First-principles data

Experimentally, InN (P63mc) has a formation enthalpy of -17.6 kJ/mol (wurtzite, 298 K). According to AM05, indium nitride has a formation energy of -0.08 eV per atom.
According to DFT (r2SCAN), HfVO4 [P-4m2] (on the lattice of HfSnO4) has a largest spin moment on one atom of 1.118 μB.
According to DFT (r2SCAN), Zr₃CN [No. 148] (-0.8% uniaxial strain along [0001]) has a lattice constant a of 5.708 Å, a lattice constant c of 15.84 Å, a density of 6.679 g/cm³, a mean distance to the nearest neighbour of 2.285 Å, a shortest distance from N to its first shell of neighbours of 2.283 Å and a longest distance from N to its first shell of neighbours of 2.323 Å.
At the DFT (PBEsol) level, Ti₂HfCN₂ [No. 156] (-1.2% biaxial strain in the (0001) plane) shows a lattice constant a of 3.045 Å, a lattice constant c of 7.547 Å, a density of 8.609 g/cm³, a mean distance to the nearest neighbour of 2.139 Å, a shortest distance from C to its first shell of neighbours of 2.134 Å and a longest distance from C to its first shell of neighbours of 2.213 Å.
Experiment gives Mg2Sn (Fm-3m) at ambient pressure a smallest direct gap of 1.2 eV. According to r2SCAN0, antifluorite magnesium stannide (at 8 GPa) has a calculated smallest direct gap of 3.660 eV.
According to PBE+U, NbTiO4 [Cmmm] has a density of states within about 0.2 eV of the Fermi level of 0.483 states/eV per atom.
At the DFT (PBEsol) level, Ga₆P₅As [No. 21] shows a calculated smallest direct gap of 1.392 eV.
According to DFT (r2SCAN), IrPtGe2 [Pmn21] (at 9 GPa) has a lattice constant a of 3.619 Å, a lattice constant b of 5.498 Å, a lattice constant c of 6.127 Å, a density of 14.51 g/cm³, a mean distance to the nearest neighbour of 2.450 Å and a shortest distance from Ir to its first shell of neighbours of 2.460 Å.
According to PET-MAD-S 1.6 (machine-learned potential), BaSrF2Cl2 [Imma] (-0.75% uniaxial strain along [001]) has an energy relative to the unstrained cell of 0.151 meV/atom and a uniaxial stress, positive in tension of -0.291 GPa.
According to MACE-MPA-0 (machine-learned potential), VMnZn6 [P4/mmm] (-0.8% biaxial strain in the (001) plane) has an energy relative to the unstrained cell of 0.767 meV/atom and a mean in-plane stress, positive in tension of -1.107 GPa.
At the DFT (PBE) level, PbHfO2F2 [R3m] shows a hole mass (harmonic mean over directions) of 3.375 m_e.
According to PET-OMAD-S (machine-learned potential), GeSi₂N₄ [No. 6] (+1.5% uniaxial strain along [010]) has an energy relative to the unstrained cell of 3.179 meV/atom and a uniaxial stress, positive in tension of 6.088 GPa.
According to SevenNet-0 (machine-learned potential), InGa₅Sb₆ [No. 146] has a volume of 31.1 Å³ per atom.
At the DFT (PBE) level, PtNiSi₂ [No. 26] (-3.6% uniaxial strain along [010]) shows a volume of 13.7 Å³ per atom.
According to DFT (PBE), CsKPdBr4 [Pmmm] (+4.5% shear strain between [100] and [010]) has a mean distance to the nearest neighbour of 2.787 Å, a shortest distance from K to its first shell of neighbours of 3.441 Å and a longest distance from K to its first shell of neighbours of 3.599 Å.
At the DFT (PBE) level, In2NP [R3m] shows a volume of 21.0 Å³ per atom.
According to DFT (PBE), strontium nitride fluoride [No. 166] has a bulk modulus of 54 GPa.
At the HSE06@PBE level, an atomically thin sheet of yttrium chloride shows a calculated band gap of 6.74 eV.
According to DFT (LDA), AlB4N5 [Cm] has a mean electron effective mass of 0.86 electron masses.
At the DFT (LDA) level, CrSe2 [P-3m1] (+1% uniaxial strain along [11-20]) shows a net magnetic moment of 0.74 μB per atom.
According to HSE06@PBE, CaCdAsBr [Pmm2] (at 1 GPa) has a calculated band gap of 1.72 eV.
At the DFT (LDA) level, TiCo6Ge6 [P6/mmm] (+2% biaxial strain in the (11-20) plane) shows a density of states within about 0.4 eV of the Fermi level of 0.880 states/eV per atom.
At the DFT (PBE) level, YIn₂Ga₉N₁₂ [No. 1] (+3% biaxial strain in the (010) plane, other dimensions held) (remark: doubtful) shows a hole mass (harmonic mean over directions) of 0.321 m_e.
According to rev-vdW-DF2, LiBS2 [P3m1] (+1% uniaxial strain along [0001]) has a hole mass (harmonic mean over directions) of 0.863 m_e, an energy relative to the unstrained cell of 0.555 meV/atom and a uniaxial stress, positive in tension of 1.170 GPa.